DFT results

EuNiF5 in C2/c
functional: r2SCAN+U
number of electrons in occupied 2p states per F atom: 5.6
barycentre of the filled part of the F 2p band referenced to the valence band edge Ev: -3.19 eV

BaN2 in C2/c
functional: r2SCAN meta-GGA
number of electrons in occupied 5p states per Ba atom: 5.9
mean energy of the filled barium 5p states measured from the Fermi level: -13.71 eV
number of electrons in occupied 2p states per N atom: 3.6
mean energy of the filled nitrogen 2p states measured from the Fermi level: -5.69 eV